First-principles data

the SnS-type monolayer Sn2SeTe with Sn and Se in the upper half and Sn and Te in the lower half (optimized after seeding polar displacements) was studied in DFT (r2SCAN) (remark: not checked against measurements), where its mean effective charge of a metal cation over its polar off-centre shift equals 5.0 e.